Q: What does r2SCAN on r2SCAN+rVV10 geometries give for reacted HfCp2Me2 (split into C11H13Hf (on O) and CH3 (on Si)) on dried amorphous SiO2, with strained, exposed Si and 1.4 free OH per nm² (coverage 0.69 per nm²) (remark: one small patch, and a learned potential made the glass; the surface is metastable, as it has a lower form; other products may be lower)?
A: The shift of the vacuum level by the adsorbate (relative to the adsorbate-free surface) is -0.57 eV.